DFT results

Compound	System	Method	Result
the second intermediate in the aqueous cleavage of the In-N bond of InCl2(H2O)-NHIn(OH)2(H2O) (a cluster model of InN) by H3PO4	3 further explicit waters, etchant at 1 mol/L, a path on which the metal first binds the new group; at this point: with the bond whole and a new group other than water on the metal	ωB97M-V/SMD//B3LYP-D4	Wiberg index of the scissile In–N bond to the leaving group 0.41; q_IAO(central In) 1.28 e; IAO-derived partial atomic charge on the N being displaced -0.99 e
InN cluster model InF₂(H₂O)-NHIn(OH)₂(H₂O) in the intermediate state of its In–N bond-breaking reaction with H₃PO₄ in water	3 further explicit waters, etchant at 1 mol/L, a path on which the metal first binds the new group; at this point: with the bond whole and a new group other than water on the metal	ωB97M-V/SMD//B3LYP-D4	Wiberg index of the scissile In–N bond to the leaving group 0.45; q_IAO(central In) 1.59 e; IAO-derived partial atomic charge on the N being displaced -1.00 e
In(OH)₂(H₂O)-NH₂ dissolved in water	reactant, before attack at the bond written as a dash	ωB97M-V/SMD//B3LYP-D4	Wiberg index of the scissile In–N bond to the leaving group 0.36; q_IAO(central In) 1.64 e; IAO-derived partial atomic charge on the N being displaced -0.82 e; highest occupied orbital eigenvalue ε_H -10.508 eV; lowest virtual orbital energy ε_L (possibly a diffuse state) 0.161 eV